Simulation summary

1. Ba2Co12Si7 [P-6]: DFT (r2SCAN) shortest Co–Si bond length 2.17 Å, shortest Ba–Co bond length 3.05 Å
2. cobalt(III) phosphate (CoPO₄) [P2₁, #4]: r²SCAN+U shortest P–O bond length 1.53 Å, shortest Co–O bond length 1.82 Å
3. LiSn₃I₈ [R3̄m, #166]: r²SCAN+rVV10 shortest Li–I bond length 3.01 Å, shortest Sn–I bond length 3.11 Å
4. CsNdSnS4 [P21/m]: r²SCAN+rVV10 shortest Sn–S bond length 2.35 Å, shortest Nd–S bond length 2.86 Å, shortest Cs–S bond length 3.35 Å
5. V2MnIr3 [Cmmm]: DFT (r2SCAN) shortest V–Ir bond length 2.64 Å, shortest Mn–Ir bond length 2.65 Å
6. Rb₃WCl₂F₆ [P3̄m1, #164]: r²SCAN+U shortest W–F bond length 1.90 Å, shortest Rb–F bond length 3.13 Å, shortest Rb–Cl bond length 3.24 Å
7. C₆H₁₄N₈O₂ [C2/c, #15]: r²SCAN+rVV10 shortest H–O bond length 0.98 Å, shortest H–N bond length 1.06 Å, shortest C–H bond length 1.09 Å, shortest N–N distance 1.29 Å, shortest C–N bond length 1.32 Å
8. Eu₂YbCoC₄ [C2/m, #12]: DFT (r2SCAN) shortest C–C distance 1.31 Å, shortest Co–C bond length 1.82 Å, shortest Eu–C bond length 2.60 Å, shortest Yb–C bond length 2.65 Å
9. C8H6N4OS [P-1]: r²SCAN+rVV10 shortest C–H bond length 1.08 Å, shortest C–N bond length 1.32 Å, shortest O–S bond length 1.49 Å
10. NaZnCo2F8 [Cmmm]: r²SCAN+U shortest Co–F bond length 1.92 Å, shortest Zn–F bond length 2.01 Å, shortest Na–F bond length 2.20 Å
11. Ca₂Rh₅B₂Sb [P4/mbm, #127]: DFT (r2SCAN) shortest Rh–B bond length 2.21 Å, shortest Rh–Sb bond length 2.77 Å, shortest Ca–B bond length 2.79 Å
12. Ca₂AuZn₄Ge₃ [P4̄m2, #115]: DFT (r2SCAN) shortest Zn–Ge bond length 2.43 Å, shortest Au–Zn bond length 2.58 Å, shortest Ca–Zn bond length 3.19 Å
13. LaNi₂Ga₄ [Pnma, #62]: DFT (r2SCAN) shortest Ni–Ga bond length 2.35 Å, shortest La–Ga bond length 3.17 Å
14. Y₂FeAl₄Ge₂ [I4/mmm, #139]: DFT (r2SCAN) shortest Fe–Al bond length 2.43 Å, shortest Al–Ge bond length 2.82 Å, shortest Y–Ge bond length 2.95 Å
15. CsBaTa₆Cl₁₈ [P3̄1c, #163]: r²SCAN+rVV10 shortest Ta–Cl bond length 2.44 Å, shortest Ba–Cl bond length 3.07 Å, shortest Cs–Cl bond length 3.53 Å
16. LaZn₂Ga₅ [Immm, #71]: DFT (r2SCAN) shortest Zn–Ga bond length 2.49 Å, shortest La–Ga bond length 3.33 Å